Calculated properties

PtNiGa (P63/mmc) | r²SCAN | formation energy: -0.47 eV/atom
MoP (Cmcm), constrained to the CrP lattice | r²SCAN | lowest optical phonon at the zone centre (negative if imaginary): 174.5 cm⁻¹
MgPd2Cu (Fm-3m) | TPSS | calculated band gap: 0.00 eV
SrHfP2O8 (P-3m1) | PET-OMat-S (machine-learned potential) | volume: 14.4 Å³/atom
GaBr2I (P63/mmc) | TPSS | calculated band gap: 1.13 eV
Al2Se5 (I4/m), +2% uniaxial strain along [100], other dimensions held | GGA-PBEsol | energy relative to the unstrained cell: 1.656 meV/atom | uniaxial stress, positive in tension: 1.093 GPa
Al5P3Bi2 (R3m), constrained to the Al5P3Sb2 lattice | r²SCAN | density of states within about 0.2 eV of the Fermi level: 0.078 states/eV per atom
SrCaLa2Au (P4/mmm) | MACE-MPA-0 (machine-learned potential) | lowest optical phonon at the zone centre (negative if imaginary): 17.09 cm⁻¹
Mg2NiN2 (C2/m), +1.5% biaxial strain in the (001) plane | HSE (remark: doubtful) | calculated band gap: 0.95 eV
Na2BaSrSb2 (P-4m2) | HISS | volume: 39.2 Å³/atom
Ge3C (R3m), -1.5% uniaxial strain along [11-20] | GFN1-xTB (tight binding) | volume: 18.6 Å³/atom
NbW4TiC6 (P-6m2) | HSE (remark: doubtful: it includes the strain energy of another functional's geometry) | formation energy: -0.21 eV/atom